Computed values

* baddeleyite-type HfO₂, complex formed by W replacing Hf and Si replacing Hf (WHf–SiHf), charge +1, spin 1/2, about C1 symmetry, nucleus: W with 7 O at 1.91 to 2.22 Å, part of the defect and with the most spin: HSE06 (remark: transition-metal guests' couplings missed their lab check; much of the isotropic part may be the PAW potential's error; the PAW potential made test molecules' isotropic parts too large; the orbital term is left out, and may be large; the isotropic part lacks core polarization; in a test radical the isotropic part was over 25% off the all-electron value) A_iso(¹⁸³W) -174 MHz